DFT results

SnSi2O6 (C222) (ordered, space group P2, 67% unlike pairs) was studied in DFT (r2SCAN), where its density equals 3.073 g/cm³, its mean distance to the nearest neighbour equals 1.645 Å, its lattice constant a equals 5.427 Å, its lattice constant b equals 9.005 Å and its lattice constant c equals 11.98 Å.
Ag3Co3Al (R3m) (no spin) was studied in DFT-PBEsol, where its lattice constant a equals 2.689 Å, its lattice constant c equals 44.79 Å, its density equals 9.369 g/cm³ and its mean distance to the nearest neighbour equals 2.568 Å.